{"formula": "trigonal AuCuSnBi", "sg": "#156", "xc": "r²SCAN+rVV10", "density of states within about 0.2 eV of the Fermi level [states/eV per atom]": 0.432, "mean Fermi velocity [10⁵ m/s]": 8.081}
{"formula": "trigonal MnVAs2", "sg": "#164", "xc": "PET-OMat-S (machine-learned potential)", "volume [Å³ per atom]": 15.9}
{"formula": "hexagonal LaI3", "sg": "#176", "xc": "DFT-PBE", "density [g/cm³]": 5.202, "mean distance to the nearest neighbour [Å]": 3.294, "lattice constant a [Å]": 9.120, "lattice constant c [Å]": 4.605, "mean distance from the I site to its 11 nearest neighbours [Å]": 3.833, "expt.": "LaI3 (Cmcm): density = 5.63 g/cm³"}
{"formula": "trigonal GeSi7C8", "sg": "#156", "case": "uniaxially strained by +2% along [0001], zero transverse strain", "xc": "DFT-PBEsol", "electron effective mass [electron masses]": 0.36}
{"formula": "rhombohedral ZnTiCS", "sg": "#160", "xc": "SevenNet-l3i5 (machine-learned potential)", "remark": "without LO-TO splitting", "highest zone-center phonon [cm⁻¹]": 757}
{"formula": "Ag3Cu3Sn2", "sg": "Pm", "xc": "DFT-r2SCAN", "density of states within about 0.2 eV of the Fermi level [states/eV per atom]": 0.221}
{"formula": "monoclinic HfMo2N3", "sg": "#12", "xc": "DFT-PBEsol", "density of states within about 0.4 eV of the Fermi level [states/eV per atom]": 0.358}
{"formula": "monoclinic Cd3ZnSe4", "sg": "#6", "xc": "DFT-PBEsol", "lowest optical phonon at the zone centre (negative if imaginary) [cm⁻¹]": 33.25}